the gas-phase dissociation AlMe2(iPr)⁻ → AlMe(iPr) + CH3⁻ by ωB97M-V//ωB97X-D3(BJ) (remark: not checked against measurements; the ion is at best metastable) -> 0 K dissociation energy 3.49 eV
rocksalt MgO/BeO (111) superlattice, period of 5 + 1 cation planes, relaxed to zero stress by DFT-PBEsol (remark: not checked against measurements) -> energy ΔE relative to a phase-separated mixture of 0.833 MgO (B1) and 0.167 BeO (B4) 143.1 meV per formula unit